crystal; symmetry; theory; result
ScPuF6; Fm-3m; r2SCAN meta-GGA; "calculated least direct gap 1.31 eV; calculated band gap with spin-orbit coupling 1.06 eV"
Y2Ir3Si4; Cmce; r2SCAN meta-GGA; "unscreened plasma energy of free electrons 3.39 eV; least unscreened plasma energy over polarisations 3.02 eV; lowest plasmon 19.06 eV; sunlight absorbed by an opaque piece 48 %; daylight through a 10 nm film 34 %; width of hyperbolic range 0.00 eV"